Calculated properties

Compound	Case	Functional	Remark	Result
gaseous Cr(CO)5	name: pentacarbonylchromium	B2GP-PLYP-D3(BJ)//ωB97X-D3(BJ)	this method's mean absolute error is over its lab check's limit; a ground state's spin is unsure	adiabatic ionization energy 8.86 eV
gaseous ZnBr2	name: zinc dibromide	r2SCAN-D4//ωB97X-D3(BJ)	not checked against measurements	adiabatic ionization energy 10.38 eV; E(neutral) − E(anion) with both at the neutral equilibrium geometry 0.46 eV; adiabatic electron affinity Eea 1.32 eV; vertical detachment energy of the anion 2.50 eV
gaseous NiBr2	name: nickel dibromide	B2GP-PLYP-D3(BJ)//ωB97X-D3(BJ)	not checked against measurements; a ground state's spin is unsure	first adiabatic ionization energy (cation relaxes to a rearranged structure) 10.65 eV
gaseous YCl2(NHMe2)	name: dichloro(dimethylamine)yttrium	ωB97M-V//ωB97X-D3(BJ)	not checked against measurements	adiabatic ionization energy 5.35 eV
gaseous TiF4(OH2)	name: aquatetrafluorotitanium	ωB97M-V//ωB97X-D3(BJ)	not checked against measurements; DFT may falsely share the charge between the ion's pieces	AIE (cation is a loosely bound fragment complex) 11.81 eV
gaseous AgF2	name: silver difluoride	PBE0-D3(BJ)//ωB97X-D3(BJ)	not checked against measurements; a ground state's spin is unsure	adiabatic ionization energy 12.27 eV
gaseous GaCl(NC4H8)	name: chloro(pyrrolidino)gallium	ωB97M-V//ωB97X-D3(BJ)	not checked against measurements	adiabatic ionization energy 7.02 eV
gaseous PtBr	name: platinum monobromide	r2SCAN-D4//ωB97X-D3(BJ)	not checked against measurements	adiabatic ionization energy 9.11 eV
gaseous InH(tBu)	name: (tert-butyl)hydridoindium	ωB97M-V//ωB97X-D3(BJ)	not checked against measurements	adiabatic ionization energy 6.00 eV
gaseous TiF3(OH2)	name: aquatrifluorotitanium	ωB97M-V//ωB97X-D3(BJ)	not checked against measurements	adiabatic ionization energy 7.62 eV
gaseous H3PO3	name: phosphonic acid	r2SCAN-D4//ωB97X-D3(BJ)	not checked against measurements	adiabatic ionization energy 10.46 eV
gaseous ScH2	name: scandium dihydride	CCSD(T)//ωB97X-D3(BJ)	not checked against measurements; a ground state's spin is unsure	adiabatic ionization energy 6.70 eV
gaseous Mo(CO)4(N2)	name: tetracarbonyl(dinitrogen)molybdenum	ωB97M-V//ωB97X-D3(BJ)	not checked against measurements; far from the other functionals	adiabatic ionization energy 7.65 eV
gaseous Mn(OH)(CO)3	name: tricarbonyl(hydroxo)manganese	ωB97M-V//ωB97X-D3(BJ)	not checked against measurements; far from the other functionals	adiabatic ionization energy 6.75 eV
gaseous NF3	name: nitrogen trifluoride	B2GP-PLYP-D3(BJ)//ωB97X-D3(BJ)	not checked against measurements	adiabatic ionization energy 12.47 eV; adiabatic EA with a considerably stretched optimized anion 1.43 eV; VDE of the anion (substantial bond elongation) 3.62 eV
gaseous SiF3(thf)	name: trifluoro(tetrahydrofuran)silicon	ωB97M-V//ωB97X-D3(BJ)	not checked against measurements	adiabatic ionization energy 4.89 eV
gaseous AsCl2(NEtMe)	name: dichloro(ethylmethylamino)arsine	r2SCAN-D4//ωB97X-D3(BJ)	not checked against measurements; the ion is at best metastable	adiabatic ionization energy 8.07 eV
gaseous TiOCl	name: chlorooxotitanium	ωB97M-V//ωB97X-D3(BJ)	not checked against measurements	adiabatic ionization energy 8.17 eV; E(neutral) − E(anion) with both at the neutral equilibrium geometry 1.31 eV; adiabatic electron affinity Eea 1.43 eV; vertical detachment energy of the anion 1.52 eV
gaseous GaMe2(NSi2H6)	name: (disilylamido)dimethylgallium	PBE0-D3(BJ)//ωB97X-D3(BJ)	not checked against measurements	adiabatic ionization energy 8.36 eV; adiabatic electron affinity Eea 0.36 eV; vertical detachment energy of the anion 1.41 eV
gaseous SF5	name: sulfur pentafluoride	r2SCAN-D4//ωB97X-D3(BJ)	-	adiabatic ionization energy 9.84 eV
gaseous Co(tmeda)	name: (tetramethylethylenediamine)cobalt	B2GP-PLYP-D3(BJ)//ωB97X-D3(BJ)	not checked against measurements; a ground state's spin is unsure; an electronic state is unsure	adiabatic ionization energy 3.83 eV; adiabatic electron affinity (AEA) with the anion as a loose complex of fragments 0.48 eV
gaseous PN	name: phosphorus mononitride	CCSD(T)//ωB97X-D3(BJ)	not checked against measurements	adiabatic ionization energy 11.85 eV; E(neutral) − E(anion) with both at the neutral equilibrium geometry -0.04 eV; adiabatic electron affinity Eea 0.11 eV; vertical detachment energy of the anion 0.11 eV
gaseous AlF2(NH2)	name: amidodifluoroaluminium	r2SCAN-D4//ωB97X-D3(BJ)	not checked against measurements	adiabatic ionization energy 10.04 eV; adiabatic electron affinity Eea 0.44 eV; vertical detachment energy of the anion 1.37 eV
gaseous GaF	name: gallium monofluoride	ωB97M-V//ωB97X-D3(BJ)	not checked against measurements	adiabatic ionization energy 10.62 eV
gaseous Rh(CO)(CNMe)	name: carbonyl(methyl isocyanide)rhodium	r2SCAN-D4//ωB97X-D3(BJ)	not checked against measurements; a ground state's spin is unsure	adiabatic ionization energy 6.86 eV
gaseous NiCl	name: nickel monochloride	ωB97M-V//ωB97X-D3(BJ)	not checked against measurements; an electronic state is unsure	adiabatic ionization energy 9.22 eV
gaseous NiCl2(NCMe)	name: (acetonitrile)dichloronickel	ωB97M-V//ωB97X-D3(BJ)	not checked against measurements; spin-contaminated	adiabatic ionization energy 9.46 eV
gaseous Hf(MeCp)	name: (methylcyclopentadienyl)hafnium	B2GP-PLYP-D3(BJ)//ωB97X-D3(BJ)	not checked against measurements; spin-contaminated; a ground state's spin is unsure	adiabatic ionization energy 5.83 eV
gaseous CrCl2	name: chromium dichloride	CCSD(T)//ωB97X-D3(BJ)	not checked against measurements	adiabatic ionization energy 9.65 eV; E(neutral) − E(anion) with both at the neutral equilibrium geometry 2.14 eV; adiabatic electron affinity Eea 2.50 eV; vertical detachment energy of the anion 2.70 eV
gaseous Cr(CO)4	name: tetracarbonylchromium	r2SCAN-D4//ωB97X-D3(BJ)	a ground state's spin is unsure	adiabatic ionization energy 7.69 eV
gaseous Ni(NH3)	name: amminenickel	ωB97M-V//ωB97X-D3(BJ)	not checked against measurements; a ground state's spin is unsure; spin-contaminated	adiabatic ionization energy 5.64 eV; adiabatic electron affinity (AEA) with the anion as a loose complex of fragments 0.58 eV
gaseous CoOF2	name: difluorooxocobalt	B2GP-PLYP-D3(BJ)//ωB97X-D3(BJ)	not checked against measurements; lacks the spin-orbit correction	adiabatic ionization energy 12.88 eV